DFT results

| Crystal | Space group | Theory | Remark | ΔH_mix relative to Li2S (Fm-3m) and Li2O (Fm-3m) [meV atom⁻¹] |
|---|---|---|---|---|
| tetragonal Li4SO | #123 | DFT-PBEsol | doubtful: the cell and its end members may not have kept one structure | 122.5 |